Q: What does DFT (r2SCAN) give for interstitial platinum (Pt_i) in gallium aluminum arsenide (Ga7AlAs8) [F-43m] (chemically ordered alloy)?
A: The Bader charge on Pt for defect charge state q = +1 is -0.78 e and the Bader charge on Pt for defect charge state q = 0 is -0.82 e.

Task: estimate the DFT (r2SCAN) result for Pt on Al's site in ScAl7N8 [Cm] (an ordered alloy, on the 2a site with 4 N neighbours at a mean 1.91 Å).
Answer: Bader charge on Pt for defect charge state q = +3 1.22 e, Bader charge on Pt for defect charge state q = +2 1.06 e, Bader charge on Pt for defect charge state q = 0 0.62 e, Bader charge on Pt for defect charge state q = -2 -0.12 e and Bader charge on Pt for defect charge state q = -3 -0.54 e